According to r2SCAN+rVV10, the reaction O-H* + HfCl4 → O-HfCl3* + HCl at a full inhibitor layer of butanal (bound by butanal + H* → C4H9O*; 3.0 per nm²), less one molecule per cell, on hydroxylated m-ZrO2(-111) with 4.5 bridging OH/nm² (lateral cell area: 1.33 nm²) (remark: not checked against measurements) has a reaction energy from the separated reactants to the separated products of -1.49 eV.
At the rev-vdW-DF2//r2SCAN+rVV10 level, the reaction AlMe3 → AlMe2* + Me* (AlMe3 = trimethylaluminium) at a full inhibitor layer of bis(dimethylamino)dimethylsilane (bound by SiMe2(NMe2)2 → SiC4H12N* + C2H6N*; 1.3 per nm²), less one molecule per cell, on W (110), bare (lateral cell area: 1.48 nm²) (remark: not checked against measurements) shows a reaction energy with the products still adsorbed, referenced to the separated reactants of -2.10 eV.